DFT results

CrRu3(1 0 0) surface [Imm2], d_slab = 5.3 Å by r2SCAN+rVV10 (remark: doubtful: a missing or small moment may come from starting with too little spin, or none) → work function 4.60 eV
LaYFe2CGe2(0 1 0) surface [Cm], d_slab = 8.0 Å by HSEsol (remark: doubtful) → work function 3.76 eV
Ta2NbAl2, (100)-oriented film, roughly 14 angstroms thick, using the ordered phase's crystallographic axes, outermost aluminum atoms replaced by indium by PBEsol → work function 4.43 eV
TaW2MoP4(11-20) surface [P-6m2], d_slab = 8.1 Å by optB88-vdW → work function 4.80 eV
BaIn2Ga(0 1 0) surface [Amm2], d_slab = 7.6 Å by HSE06 → work function 3.52 eV
La3Co2Ge4(0 1 0) surface [C2/m], d_slab = 6.2 Å by PBEsol → work function 3.33 eV
BaMgAg [I4/mmm], (100) surface, 7.1 Å film by PBEsol+D3(BJ) → work function 2.78 eV
CoPTe(1 0 0) surface [Pca21], d_slab = 8.7 Å by PBEsol → work function 4.62 eV
Sc2MoMn [P4mm], (110) surface, 6.4 Å film by r2SCAN → work function 3.56 eV
BaFeP(1 0 0) surface [P4/nmm], d_slab = 5.7 Å by TM → work function 2.67 eV
BaInP, (100)-oriented film, roughly 8 angstroms thick, using the ordered phase's crystallographic axes, outermost barium atoms replaced by strontium by r2SCAN → work function 3.53 eV
Cu3In(0001) surface [P63/mmc], d_slab = 8.6 Å by HSE06 → work function 4.56 eV
LiScPdSn(1 1 0) surface [F-43m], d_slab = 9.1 Å by r2SCAN+D3(BJ) → work function 2.81 eV
Zn2WMoN4 [P-6m2], (11-20) surface, 7.2 Å film by PBEsol (remark: doubtful) → work function 4.13 eV
Y2PtSi [Amm2], (010) surface, 7.9 Å film by rev-vdW-DF2 → work function 3.52 eV
PdAuAg, (100)-oriented film, roughly 9 angstroms thick, using the ordered phase's crystallographic axes, outermost silver atoms replaced by cadmium by TASK → work function 4.27 eV
Ti4Al3, (0001)-oriented film, ~11 Å thick, outermost Al replaced by Ga by PBEsol → work function 4.33 eV
InSb-IV(1 1 0) surface [Cmcm], d_slab = 13.0 Å by MS1 → work function 4.47 eV; vs measured: InSb (F-43m): work function 4.75 eV (single crystal, (110) face, n-type)
Zr2TaFe [P4mm], (110) surface, 8.8 Å film by LDA (remark: doubtful) → work function 3.60 eV
IrNi5(0 1 0) surface [Amm2], d_slab = 5.1 Å by r2SCAN → work function 4.45 eV
Ir5RhAl6 [Cmmm], (010) surface, 19.0 Å film by PBEsol → work function 5.09 eV
Nb2VWC3 [R3m], (11-20) surface, 6.1 Å film by r2SCAN → work function 3.64 eV
La3V2N6 [I4/mmm], (101) surface, 3.8 Å film by PBEsol → work function 2.60 eV
Mg6CuZn [I4/mmm], (100) surface, 11.0 Å film by EV93 → work function 3.58 eV
ScZr2Au6(1 0 0) surface [C2/m], d_slab = 6.5 Å by HSE06 → work function 3.58 eV
AuBi2Sb [R-3m], (10-10) surface, 11.2 Å film by HSE06 → work function 4.38 eV
Sr2Mg6Sn3(10-10) surface [P-62m], d_slab = 14.9 Å by r2SCAN → work function 3.34 eV
Ti2V2C3N(11-20) surface [R-3m], d_slab = 4.4 Å by r2SCAN → work function 4.03 eV
WPt4(1 1 0) surface [I4/m], d_slab = 4.4 Å by r2SCAN+D3(BJ)-ATM+SOC → work function 5.34 eV
TiMn2Ga3, (100)-oriented film, ~8 Å thick ({110} of the parent tetragonal lattice), outermost Ga replaced by Zn by PBEsol (remark: doubtful) → work function 4.30 eV
BaRuPF(1 0 1) surface [P4/nmm], d_slab = 11.2 Å by PBEsol → work function 3.71 eV
YbNi2Ge2(1 0 0) surface [I4/mmm], d_slab = 6.0 Å by rev-vdW-DF2 → work function 4.14 eV